First-principles data

gas-phase ion-pair formation e⁻ + Ni(CO)2(CNMe) → Ni(CO)2⁺ + CNMe⁻ (as loosely held pieces) + e⁻, CNMe: methyl isocyanide; ωB97M-V//ωB97X-D3(BJ) (remark: not checked against measurements; far from the other functionals; the double hybrid and the other functionals disagree); 0 K thermochemical threshold energy: 8.88 eV
CH2CHCHCCCH2(a) → CH2CCCHCHCH(a) + H(a) on IrAl(110)-Al/Ir; harmonic transition-state theory on RPBE//rev-vdW-DF2; log₁₀ of the forward rate constant kf (s⁻¹) at 200 °C: 6.9; log₁₀ of the forward rate constant kf (s⁻¹) at 300 °C: 8.0; log₁₀ of the forward rate constant kf (s⁻¹) at 400 °C: 8.8; log10 kb (s⁻¹ per site, unit coverages) at 300 °C: 5.6; log10 of the reaction probability per gas-surface collision at 300 °C: 0.0
aqueous conversion of [Ta(C2H4O2)(OH)3(H2O)] (distorted octahedral, singlet, ligand bound by 2 alcohol O) to [Ta(C2H5O2)(OH)4(H2O)] (octahedral, singlet, ligand bound by 1 alcohol O, protonated at alcohol O), balanced by liquid water; ligand, in any protonation state: ethylene glycol; r2SCAN-D4/SMD//B3LYP-D4 with no outer waters (remark: not checked against measurements); standard Gibbs energy change at 25 °C: 13.4 kJ/mol
the gas-phase ligand exchange ScCl3 + AlI3 → ScCl2I + AlClI2; ωB97X-D3(BJ); reaction entropy ΔSr (298 K, 1 bar): 18.7 J/(mol K); zero-point energy correction to the reaction enthalpy: 0.4 kJ/mol
alpha-Al2O3 [R-3c, no. 167], Mg_Al, charge -1; r²SCAN; shortest Mg–O distance around Mg (×3): 1.95 Å; k_stretch(Mg–O) for the 3 nearest O atoms: 6.8 eV/Å²; 4th to 6th shortest Mg–O interatomic distance: 2.08 Å; k_stretch(Mg–O) for the 4th–6th nearest O: 1.8 eV/Å²
dissociative attachment (e + SiS → Si + S⁻, gas phase); CCSD(T)//ωB97X-D3(BJ) (remark: not checked against measurements); 0 K thermochemical threshold energy: 4.18 eV
Cl_O defect in a-In-Ga-Zn-O with a cation ratio of In:Ga:Zn = 3:2:1, at an O site originally bonded to Ga at 1.82 Å, Zn at 1.88 Å, In at 2.14 Å; r²SCAN (remark: a learned potential made the glass; not checked against measurements; one site in one model); transition level (-1/+1) below Ec: -1.10 eV
zinc-blende GaAs [F-43m], F on As's site; DD-RSH-CAM (remark: a further charge may be stable); maximum stable charge state: 2 e; lowest thermodynamically stable charge state: 0.00 e
reaction HCOOH* + Br* → HCOO* + HBr* on Mo(110) precovered with 5.3 Br per nm², 1.12 nm² cell; optB88-vdW//rev-vdW-DF2 (remark: the same calculation in rev-vdW-DF2 missed its lab check on clean surfaces' barriers; the layer rearranges into a higher form than its reference, and a lower one may exist); ETS − EIS, with the reactants adsorbed separately as the initial state: 1.27 eV; transition-state energy relative to the separately adsorbed products: 0.41 eV; transition-state destabilisation relative to the clean surface, both energies referenced to the gas (positive = less stable): 1.09 eV
fragmentation of surface-bound MoO2(NH3) into surface-bound MoO2 and NH3 on the (001) face of beta-Mo2N terminated by molybdenum and nitrogen; harmonic transition-state theory on rev-vdW-DF2 (remark: this method missed its lab check on barriers; the program warned about an electronic state); log10 kb (s⁻¹ per site, unit coverages) at 300 °C: 6.3
substrate-free ZrO2 film 6 cation layers thick, cut parallel to the (110) plane of the tetragonal P42/nmc crystal, indexed on a 3.6 × 3.6 × 5.2 Å cell, with 2 × (O replaced by NH) on each face per 26 Å² cell; HSE06 on r2SCAN+rVV10 geometries (remark: not checked against measurements); energy of the uncleaved crystal above the bulk monoclinic phase (space group P21/c): 95.3 meV per cation
ZnTe, As_Zn; DD-RSH-CAM (remark: a further charge may be stable); maximum stable charge state: 1 e; lowest thermodynamically stable charge state: -3 e
gaseous [AlBr3]2, name: aluminium tribromide dimer; ωB97M-V//ωB97X-D3(BJ); Br 4p AO contribution to the excess-electron MO (rearranged anion): 50 %; Al 3p AO contribution to the excess-electron MO (rearranged anion): 23 %; Al 3s AO contribution to the excess-electron MO (rearranged anion): 16 %; excess-electron MO character beyond the occupied free-atom AO shells in the rearranged anion: 10 %; excess-electron orbital RMS radius, rearranged anion: 2.4 Å
substrate-free HfO2 film 6 cation layers thick, cut parallel to the (110) plane of the tetragonal P42/nmc crystal, indexed on a 3.6 × 3.6 × 5.2 Å cell, with 2 HF taken up on each face per 26 Å² cell; one-shot HSE06 on r2SCAN+rVV10 orbitals and geometries (remark: not checked against measurements; it may have no barrier to the lower form; the bare film was held to its symmetry; only metastable); energy of adsorption on the initially bare film, per HF (negative when energetically favoured): -2.291 eV
gaseous [In(SiMe3)3]2; PBE0-D3(BJ); min. d(In-Si) (central atom–ligand): 2.598 Å; largest In-Si separation between central In and a ligand Si: 2.848 Å; IAO partial charge of the central In atom: -0.05 e; atoms-in-molecules (AIM) charge of the central In atom: 0.33 e; d(M···M), M = central atom: 2.837 Å
low quartz (SiO2), C_O–B_Si, charge 0, spin 1/2, about C1 symmetry, nucleus: O with 1 C at 1.38 Å and 1 Si at 1.63 Å, 1.38 Å from the atom with the most spin; HSE; ¹⁷O hyperfine coupling (Axx + Ayy + Azz)/3: -15.9 MHz; electron–nuclear dipolar coupling constant T for ¹⁷O (A∥ = A_iso + 2T): -21.5 MHz; ¹⁷O quadrupolar coupling constant CQ: -9.66 MHz; electric field gradient asymmetry parameter: 0.23; local spin population from Voronoi analysis: 0.117 electrons; integrated s spin density inside the atomic PAW sphere: 0.002 electrons